Calculated properties

| Crystal | System | Method | Remark | Result |
|---|---|---|---|---|
| unsupported (001) nanosheet comprising 6 cationic layers of antipolar Pbca-HfO2 | indexed with a = 10.0 Å, b = 5.2 Å, c = 5.0 Å, clean slab biaxially strained by +1.5% | r²SCAN+rVV10 | not checked against measurements; the k-mesh can miss a band edge | electron affinity (from the bulk band edge, mean of both faces) 2.63 eV |
| slab model of the monoclinic ZrO2 (010) surface (P21/c, free-standing, 7 cation layers) | nothing adsorbed on either face | r²SCAN+rVV10 | not checked against measurements; the k-mesh can miss a band edge | electron affinity (from the bulk band edge, mean of both faces) 3.94 eV |
| slab model of the monoclinic Hf0.5Zr0.5O2 (-111) surface (P21/c, free-standing, 6 cation layers) | Hf/Zr/Hf/Zr plane sequence, bare faces | r²SCAN+rVV10 | not checked against measurements; the k-mesh can miss a band edge | electron affinity (from the bulk band edge, mean of both faces) 2.95 eV |
| free-standing SnO2(101) thin film (rutile, P42/mnm, 6 cation layers) | 1 added O (peroxo) per side per 27 Å² cell | one-shot HSE06 on r²SCAN+rVV10 orbitals and geometries | not checked against measurements; a one-shot gap may be too wide; the k-mesh can miss a band edge | electron affinity (from the bulk band edge, mean of both faces) 6.65 eV |
| unsupported (100) thin film of brookite-phase TiO2 with 6 cation layers | indexed with a = 9.2 Å, b = 5.4 Å, c = 5.1 Å, coverage of 1 HCl per 28 Å² on each surface | one-shot HSE06 on r²SCAN+rVV10 orbitals and geometries | not checked against measurements; sensitive to the arrangement of H; one-shot gaps come out too wide in this compound; the k-mesh can miss a band edge | electron affinity (from the bulk band edge, mean of both faces) 4.94 eV |
| a free-standing (100) film of 2 cation layers cut from cubic (fluorite, Fm-3m) CeO2 | bare | HSE06 on r²SCAN+rVV10 geometries | not checked against measurements; it may have no barrier to the lower form; only metastable; the k-mesh can miss a band edge | electron affinity (from the bulk band edge, face with the higher vacuum level) 3.77 eV; electron affinity (from the bulk band edge, face with the lower vacuum level) 3.72 eV |